First-principles data

When WNbS3Se (space group P3m1) ((0001) plane strained biaxially by -2.4%, remaining dimensions unchanged) is calculated with PBE+D3(BJ), the calculated band gap is 0.0 eV.

When KLaHf2O6 (space group Pmm2) is calculated with PBE (remark: doubtful), the calculated band gap is 3.6 eV.